Within MACE-MPA-0 (machine-learned potential), Pd2CuSn (space group I4/mmm) (-4.5% biaxial strain in the (010) plane) is found to have an energy relative to the unstrained cell of 30.03 meV/atom and a mean in-plane stress, positive in tension of -5.784 GPa.
Within r²SCAN, cubic GaPtZrLi (space group F4̄3m, #216) (ε_biax = +3% in the (001) plane) is found to have an energy relative to the unstrained cell of 14.79 meV/atom and a mean in-plane stress, positive in tension of 5.135 GPa.
wurtzite InSb (space group P6₃mc, #186) (-0.75% [0001] uniaxial strain) was studied in PET-OMat-S (machine-learned potential), where its energy relative to the unstrained cell equals 0.477 meV/atom and its uniaxial stress, positive in tension equals -0.561 GPa.
monoclinic HgCd₂Mg₂SeTe₄ (space group Cm, #8) (ε_biax = -3% in the (010) plane) was studied in r²SCAN, where its energy relative to the unstrained cell equals 11.99 meV/atom and its mean in-plane stress, positive in tension equals -1.903 GPa.
orthorhombic GeSiO₄ (space group Cmmm, #65) (ε_biax = +1.6% in the (010) plane) was studied in r²SCAN, where its energy relative to the unstrained cell equals 10.21 meV/atom and its mean in-plane stress, positive in tension equals 12.25 GPa.
Within PBEsol+D3(BJ), monoclinic Ga₄Te₃Se (space group Pm, #6) (+4.5% shear, axes [100] and [010]) is found to have an energy relative to the unstrained cell of 5.182 meV/atom and a shear stress of 1.375 GPa.
L12 Pt₃Fe (space group Pm3̄m, #221) (ε_biax = -1.6% in the (001) plane) was studied in PET-OMat-S (machine-learned potential) (remark: not the ground state), where its energy relative to the unstrained cell equals 6.069 meV/atom and its mean in-plane stress, positive in tension equals -4.301 GPa.
Within EAM (force field), PtNiCuAl3 (space group P3m1) (+2.4% uniaxial strain along [1-100], other dimensions held) is found to have an energy relative to the unstrained cell of 2.741 meV/atom and a uniaxial stress, positive in tension of 2.385 GPa.